First-principles data

Compound & System & Theory & Remark & Result \\
\hline
hydroxyl-terminated α-Al$_{2}$O$_{3}$(0001) at a bridging OH coverage of 15.3 nm⁻² & O atom (in C13H17HfO; bonded to C and Hf; accepting an H bond from O) of the adsorbed product of the step O-H* + Hf(MeCp)2Me(OMe) → O-Hf(MeCp)2(OMe)* + CH4, coverage = 0.73/nm2 & r2SCAN ΔSCF on r2SCAN+rVV10 geometries & its lab check passed, but had no case like this; the product may have lower forms & O 1s core ionization energy (relative to the vacuum level of the surface with no adsorbate, calibrated using one experimental peak) 535.32 eV; E$_{B}$(O 1s) − E$_{B}$(substrate O 1s) 1.08 eV; ΔBE_initial(O 1s) vs. substrate peak 1.11 eV; O 1s XPS shift due to final-state effects, measured from the substrate's own peak -0.03 eV \\
(101) face of alpha-cristobalite SiO$_{2}$ carrying 4.9 hydroxyls per square nanometre as single silanols & surface O atom (bonded to H and Si, and to Ga of the adsorbate; donating an H bond to O; 0.1 Å below the adsorbate-free surface's top heavy atom) beside the adsorbed product of the step O-GaEt2* + H2O → O-GaEt(OH)* + C2H6 (earlier: GaEt3 binds at O-H and loses Et as C2H6), coverage = 0.61/nm2 & r2SCAN ΔSCF on r2SCAN+rVV10 geometries & its lab check passed, but had no case like this; the product may have lower forms & O 1s core ionization energy (relative to the vacuum level of the surface with no adsorbate, calibrated using one experimental peak) 539.49 eV; E$_{B}$(O 1s) − E$_{B}$(substrate O 1s) 1.51 eV; ΔBE_initial(O 1s) vs. substrate peak 1.37 eV; O 1s XPS shift due to final-state effects, measured from the substrate's own peak 0.14 eV \\
amorphous HfO$_{2}$ surface at a coverage of 6.7 OH per nm² & surface O atom (bonded to 2 Hf, and to O of the adsorbate; 2.2 Å below the adsorbate-free surface's top heavy atom) beside adsorbed atomic O, coverage = 0.84/nm2 & HSE06 ΔSCF on r2SCAN+rVV10 geometries & its lab check passed, but had no case like this; one small patch, and a learned potential made the glass; a bond of the surface opens; less sure, as electrons probably drifted into a level that the hole pulls down & O 1s core ionization energy (relative to the vacuum level of the surface with no adsorbate, calibrated using one experimental peak) 536.40 eV; E$_{B}$(O 1s) − E$_{B}$(substrate O 1s) 2.05 eV \\
a-Al$_{2}$O$_{3}$ between molybdenum (110) contacts & O atom (bonded to 4 Al at 1.82 to 2.08 Å; 3.1 Å into the amorphous Al2O3 from the electrode's outer plane) in a stack & PBEsol ΔSCF on r2SCAN geometries & atoms' shifts narrowly missed their lab check; one small model of the interface; the stack has a lower, rebuilt form; the oxide's binding energies are probably too high & E$_{B}$(O 1s) relative to E$_{F}$, calibrated to one measured peak 531.56 eV \\
clean a-InGaZnO$_{4}$ slab & O atom (bonded to 2 H, and to Zn of the surface; donating an H bond to O) of intact adsorbed H2O, coverage = 0.86/nm2 & HSE06 ΔSCF on r2SCAN+rVV10 geometries & its lab check passed, but had no case like this; one small patch, and a learned potential made the glass; at best metastable, as a reacted form is lower & O 1s core ionization energy (relative to the vacuum level of the surface with no adsorbate, calibrated using one experimental peak) 539.64 eV; E$_{B}$(O 1s) − E$_{B}$(substrate O 1s) 3.59 eV \\
Ru(0001), with a quarter layer of O in hcp hollows (2×2) & surface O atom (bonded to 3 Ru, and to Al of the adsorbate; 0.1 Å above the adsorbate-free surface's top heavy atom) beside intact adsorbed AlMe2Cl, coverage 0.99 per nm² & RPBE ΔSCF on r2SCAN+rVV10 geometries & its lab check passed, but had no case like this & E$_{B}$(O 1s) (E$_{F}$ = 0, calibrated to one experimental line) 530.69 eV \\